Cu adatom (single) on Cu(111), top layer Cu_3W in composition by transition-state theory on PBEsol (remark: not checked against measurements; the added element's arrangement is assumed) -> rate constant k$_{hop}$(25 °C) per path, easiest direction 5.8e+10 s⁻¹
single tungsten atom on the (111) face of rhodium by transition-state theory on PBEsol (remark: the same calculation in r2SCAN+rVV10 missed its lab check on barriers) -> rate constant k$_{hop}$(25 °C) per path, easiest direction 38000 s⁻¹, rate constant k$_{hop}$(100 °C) per path, easiest direction 1.4e+06 s⁻¹, rate constant k$_{hop}$(250 °C) per path, easiest direction 9.1e+07 s⁻¹, rate constant k$_{hop}$(400 °C) per path, easiest direction 9.1e+08 s⁻¹
a single Mo adatom on Mo(110) with Ir in a quarter of its top layer by transition-state theory on r²SCAN+rVV10 (remark: not checked against measurements; the added element's arrangement is assumed) -> rate constant k$_{hop}$(25 °C) per path, easiest direction 7.6e-07 s⁻¹, rate constant k$_{hop}$(100 °C) per path, easiest direction 0.0042 s⁻¹, rate constant k$_{hop}$(250 °C) per path, easiest direction 77 s⁻¹, rate constant k$_{hop}$(400 °C) per path, easiest direction 18000 s⁻¹
a single Mo adatom on Ru(0001) with Cr in a quarter of its top layer by transition-state theory on r²SCAN+rVV10 with PBEsol's prefactor (remark: not checked against measurements; the added element's arrangement is assumed) -> rate constant k$_{hop}$(25 °C) per path, easiest direction 3.1e-06 s⁻¹, rate constant k$_{hop}$(100 °C) per path, easiest direction 0.013 s⁻¹, rate constant k$_{hop}$(250 °C) per path, easiest direction 170 s⁻¹, rate constant k$_{hop}$(400 °C) per path, easiest direction 34000 s⁻¹